First-principles data

AgInLi2 (space group F-43m) by GGA-PBE => formation energy -0.30 eV/atom
B2CsF7 (space group Imm2) by GGA-PBE => formation energy -2.94 eV/atom
MoF3 (space group P63/mcm) by r²SCAN+U => formation energy -2.59 eV/atom
BaMgO2 (space group P3_121) by r²SCAN+rVV10 => formation energy -2.86 eV/atom